DFT results

- manganese at the (110) twist boundary (Σ3) of bcc molybdenum, replacing Mo, 4.75 solute atoms per nm²: r2SCAN + Landauer transport (remark: this method missed its lab check on pure metals' clean boundaries; the functionals differ widely on the added resistance; what a magnetic solute adds depends strongly on the functional; may not be converged) spin-up channel area-specific resistance 1.88 fΩ m², spin-down RA product 2.01 fΩ m²